Computed values

## Pb6S5Se (space group P-3m1), (10-10) surface, 11.1 Å film
LAK results
ionisation energy: 5.05 eV

## ordered CdSe0.625Te0.375 (space group Cm), neutral vacancy on the Cd sublattice (VCd) (site 7 of 8), supercell of 32 atoms
DFT-PBEsol results
average nearest-neighbor outward relaxation at the defect site: -0.179 angstrom
maximum host-atom displacement Δr_max: 0.322 angstrom

## brookite TiO2 (space group Pbca), (010) surface, 13.9 Å film
DFT (LDA) results
E_vac − E_CBM: 5.99 eV
measured: TiO2 (phase not stated): electron affinity = 4 eV

## SSeTi (space group P-3m1)
PBE+D3(BJ) results
ΔE_f: -1.13 eV atom⁻¹

## MoNbS8W2 (space group P-6m2), Sb dopant on a W site (SbW), 1/6 substitution
PBE+D3(BJ) results
a-axis lattice constant: 3.235 angstrom
c-axis length: 23.93 angstrom
mean dopant–neighbour distance over the 6 closest atoms: 2.601 angstrom
relative variation of the volume per atom: 2.523 %

## AsPS6Zr (space group Pm)
DFT-PBE results
average high-frequency dielectric constant: 6.581
zero-frequency electronic refractive index (directional average): 2.565

## (1 0 0) C3Ge2Si5 surface (space group C2), 15.3 Å slab
DFT-PBE results
remark: doubtful: it includes the strain energy of another functional's geometry
surface formation energy: 1.55 J m-2

## ordered Sn0.5Si0.375Ge0.125 (space group Cm)
DFT-PBE results
remark: doubtful
shear modulus (VRH average): 33.43 GPa
Young's modulus E in the Hill approximation: 82.03 GPa
ν_VRH: 0.227
estimated Vickers hardness (empirical correlation): 5.047 GPa
longitudinal wave speed c_L in a polycrystal: 4.544 km/s
polycrystalline shear wave velocity: 2.700 km/s

## O8Ta3V (space group Cmmm), neutral vacancy on the Ta sublattice (v_Ta) (site 2 of 2), pure-element reservoirs, 24-atom supercell
DFT-PBE results
defect formation enthalpy ΔH_f: 2.90 eV

## ReSTe (space group I$\bar{4}$m2, #119), neutral rhenium-on-sulfur antisite, 24-atom cell, from the pure elements
DFT-PBE results
defect formation enthalpy ΔH_f: 5.21 eV

## CN6Ti7 (space group R-3m), O dopant on a N site (ON) (site 2 of 3), with 5.56% oxygen
DFT-PBEsol results
a-axis lattice constant: 2.985 angstrom
c-axis length: 51.18 angstrom
mean dopant–neighbour distance over the 6 closest atoms: 2.206 angstrom
relative variation of the volume per atom: 0.267 %

## tetragonal molybdenum(IV) oxide
DFT-PBEsol results
density of states within about 0.2 eV of the Fermi energy: 0.526 states/eV per atom
spin polarization near E_F: 31.42 %
maximum site-projected spin moment: 1.658 Bohr magnetons